DFT results

[r²SCAN, of the electrons alone, at long wavelengths] YSc(BO3)2 (R-3): birefringence = 0.086, refractive index = 1.841
[r²SCAN, of the electrons alone, at long wavelengths] Na11AgAl4F24 (R3): birefringence = 0.001, refractive index = 1.376
[r²SCAN, of the electrons alone, at long wavelengths] Sr4BeAl7O3(BO3)8F (R3): birefringence = 0.077, refractive index = 1.536
[r²SCANh, of the electrons alone, at long wavelengths] NaNbO3 (Cmc21): birefringence = 0.568, refractive index = 2.053